| Crystal | Case | Functional | Remark | Initial-state O 1s binding-energy shift (relative to its element's mean in the defect-free film) [eV] | Initial-state O 1s binding-energy shift (relative to the same atom without the defect) [eV] |
|---|---|---|---|---|---|
| InGaZnO4 (amorphous) | O atom (bonded to 3 In, 1 Ga and 1 Zn; 2.63 Å from the defect) at interstitial H (charge -1; as H on metal; nearest metals Zn at 1.7 Å, In at 1.9 Å, Zn at 2.4 Å, In at 3.1 Å and Ga at 3.5 Å) | r2SCAN | not checked against measurements; a learned potential made the glass; usually not the lowest form at this charge; without the cell's charged background, about 0.2 eV higher per unit of positive charge; with the core hole its sign may differ | -0.22 | -0.31 |
| amorphous In-Ga-Zn-O (In:Ga:Zn = 4:2:3) | O atom (bonded to 2 In and 1 Ga; 2.52 Å from the defect) at an O vacancy holding one H (charge +1; as H on metal; the missing O was bonded to 2 In and 1 Ga; nearest metals Ga at 1.6 Å, In at 2.1 Å, In at 2.9 Å, In at 3.1 Å and Ga at 3.2 Å) | r2SCAN | not checked against measurements; a learned potential made the glass; without the cell's charged background, about 0.2 eV higher per unit of positive charge; with the core hole its sign may differ | 0.25 | -0.01 |